Ni at the Σ9 (111)/(-1-15)[1-10] asymmetric tilt grain boundary in fcc Cu, substituting for Cu 3.6 Å from the boundary plane, one solute atom per 1.00 nm² | r2SCAN (remark: this method missed its lab check) | impurity segregation energy with respect to the substitutional position in bulk Cu (negative = attractive) 0.01 eV